Crystal & System & Theory & Remark & Result \\
\hline
amorphous In-Ga oxide (In:Ga = 1:1) & O atom (bonded to 2 In and 1 Ga; 3.99 Å from the defect) at an O vacancy (charge +2; the missing O was bonded to 2 In and 2 Ga; nearest metals Ga at 2.0 Å, Ga at 2.1 Å, In at 2.4 Å, In at 2.5 Å and Ga at 3.2 Å) & r2SCAN & such values missed their lab check; a learned potential made the glass & quadrupole coupling C_Q of ¹⁷O 4.21 MHz; field-gradient asymmetry η 0.28 \\
Si(100)-(2×1) with every dimer capped by one OH and one H, the OH groups aligned on one side of the row & N atom (in a molecule with no bond to the surface; bonded to 2 C) of intact adsorbed 1,2,4-triazole, surface coverage 0.85 nm⁻² & r²SCAN ΔSCF on r²SCAN+rVV10 geometries & the surface is metastable, as it has a lower form & core-level N 1s binding energy (from the vacuum level of the adsorbate-free surface, calibrated to one measured line) 403.76 eV \\
β-Si$_3$N$_4$(0001) with NH$_2$ and NH coverages of 6.0 and 6.0 nm⁻² & band of the N-C stretch of CH3 bonded to N (mixed with the C-C stretch of CH3 bonded to C; the 3rd highest in wavenumber of 3 such; 2 modes per cell) at the reacting site after the step N-H* + Hf(NEtMe)4 → N-Hf(NEtMe)3* + HNEtMe, cell covering 1.5 square nanometres & rev-vdW-DF2 & such values missed their lab check in r2SCAN+rVV10; the product may have lower forms & harmonic wavenumber (intensity-weighted mean) 976 cm-1 \\
alpha-quartz silicon dioxide & $\mathrm{Os_{Si}}$ defect, charge -1, spin 3/2, about C2 symmetry, nucleus: O with 2 Si at 1.60 to 1.62 Å, 4.36 Å from the atom with the most spin, mean of 2 alike & HSE06 & - & principal ¹⁷O hyperfine value (smallest in size) -0.25 MHz; principal ¹⁷O hyperfine value (middle in size) -0.30 MHz; principal ¹⁷O hyperfine value (largest in size) -0.74 MHz; core-polarization part of the isotropic ¹⁷O hyperfine coupling 0.03 MHz \\